According to r2SCAN, a Mg-for-In substitution (next to 2 As and 2 P) in In5GaP4As2 in P-4m2 (1 in 10) has a lattice constant a of 4.127 Å, a lattice constant c of 17.97 Å, a mean distance from the doped site to its 4 nearest neighbours of 2.562 Å and a change in volume per atom of -0.588 %.
According to r2SCAN, Sn7C in P-4m2 has a lattice constant a of 4.348 Å, a lattice constant c of 12.65 Å, a density of 5.855 g/cm³, a mean distance to the nearest neighbour of 2.644 Å and a mean distance from C to its 4 nearest neighbours of 2.414 Å.
At the HSE06 level, Rb2HfClBr5 in I4mm shows a lattice constant a of 7.690 Å and a lattice constant c of 10.73 Å.
At the r2SCAN level, a C-for-N substitution (site 2 of 6) in Y2Sc3InN6 in P3m1 (1 in 18) shows a lattice constant a of 3.321 Å, a lattice constant c of 16.08 Å, a mean distance from the doped site to its 6 nearest neighbours of 2.327 Å and a change in volume per atom of 0.688 %.
According to r2SCAN, TiMo3 in Cmmm has a lattice constant a of 3.159 Å, a lattice constant b of 4.504 Å and a lattice constant c of 8.842 Å.
According to HSE06, an As-for-S substitution in BaAl2S2Se2 in Cccm (1 in 8) has a lattice constant a of 6.115 Å, a lattice constant b of 11.37 Å, a lattice constant c of 11.22 Å, a mean distance from the doped site to its 2 nearest neighbours of 2.450 Å and a change in volume per atom of 0.816 %.
At the r²SCAN+D3(BJ) level, Bi3Se4 in R-3m shows a lattice constant a of 4.321 Å and a lattice constant c of 37.73 Å. Measurements on it find a = 4.29, c = 41.1 Å.
At the r²SCAN+D3(BJ) level, a Ti-for-Cu substitution in CuSiO3 in Pmma (1 in 6) (remark: not the ground state) shows a lattice constant a of 8.915 Å, a lattice constant b of 2.842 Å, a lattice constant c of 4.546 Å, a mean distance from the doped site to its 4 nearest neighbours of 1.956 Å and a change in volume per atom of 1.606 %.